Computed values

Within PET-OMAD-S (machine-learned potential), tetragonal LaNi2Si2 [No. 139] is found to have a single-crystal elastic constant C44 of 82.03 GPa, a polycrystalline Poisson's ratio ν (Hill average) of 0.289, a longitudinal acoustic velocity (polycrystalline average) of 5.461 km s⁻¹, a vt (polycrystal) of 2.976 km s⁻¹ and a Debye temperature ΘD from the average sound velocity of 393.6 K.